{"formula": "monoclinic ordered Ba0.25Sr0.5Ca0.25Se", "sg": "P2/m", "xc": "r²SCAN+rVV10", "V/N [Å^3/atom]": 30.8}